Computed values

At the HSE06 hybrid DFT level, a near-interface V_As at the cation-terminated In0.5Ga0.5As(001)/Al2O3 interface (site bound to 2 Ga and 2 In in In0.5Ga0.5As, 1.9 Å from interface 2, where its lower cation-terminated (001) face meets Al2O3) (remark: one site in one model; one charge is only metastable; includes a wider rearrangement of the stack; this method missed its lab check) shows an E_T,vert(0→-1) − E_V(In0.5Ga0.5As) of 1.18 eV, an E_rel (q: 0 → -1, after the vertical transition) of 0.53 eV, an E_T,vert(-1→0) − E_V(In0.5Ga0.5As) of -0.03 eV, an E_rel (q: -1 → 0, after the vertical transition) of 0.68 eV and a total mass-weighted displacement, 0/-1 of 10.4 amu^½ Å.